Calculations on V$_{2}$Ni$_{9}$As (vanadium nickel arsenide) in P4/mmm with r2SCAN meta-GGA yield a Curie temp. of 118 K, a magnetic transition temperature (MFA) of 149 K, a magnon bandwidth of 118 meV, a magnon stiffness constant D of 495 meV Å² and an exchange stiffness parameter of 2.8 pJ/m.
With r2SCAN meta-GGA, we obtain for ScCl (scandium chloride) in R$\bar{3}$m a Curie temp. of 170 K.
With r2SCAN meta-GGA, we obtain for the Ca-Y-Mg compound CaY$_{3}$Mg$_{6}$ in P2$_{1}$/m a Curie temp. of 49 K.
Calculations on the Ta-Mn-In compound Ta$_{6}$MnIn in Pm$\bar{3}$ with r2SCAN meta-GGA yield a Curie temp. of 791 K, a magnetic transition temperature (MFA) of 917 K, a Weiss temperature of 917 K and a magnon bandwidth of 209 meV.
Calculations on SrRhB$_{2}$O$_{6}$ in R$\bar{3}$ with r2SCAN meta-GGA yield a Curie temp. of 75 K, a magnetic transition temperature (MFA) of 111 K, a Weiss temperature of 111 K, a magnon bandwidth of 86 meV, a magnon stiffness constant D of 172 meV Å² and an exchange stiffness parameter of 0.61 pJ/m.
Calculations on V$_{3}$La$_{5}$O$_{7}$Se$_{6}$ in Pmmn with r2SCAN meta-GGA yield a Curie temp. of 31 K, a magnetic transition temperature (MFA) of 118 K, a Weiss temperature of 106 K, a magnon bandwidth of 92 meV, a magnon stiffness constant D of 41 meV Å² and an exchange stiffness parameter of 0.17 pJ/m.
With r2SCAN meta-GGA, we obtain for Mn$_{2}$FeGaO$_{6}$ (manganese iron gallium oxide) in P1 a Curie temp. of 272 K, a magnetic transition temperature (MFA) of 421 K, a Weiss temperature of -339 K, a magnon bandwidth of 60 meV, a magnon stiffness constant D of 316 meV Å² and an exchange stiffness parameter of 3.7 pJ/m.
With r2SCAN meta-GGA, we obtain for Pb$_{2}$MgReO$_{6}$ (lead magnesium rhenium oxide) in Fm$\bar{3}$m a Curie temp. of 209 K.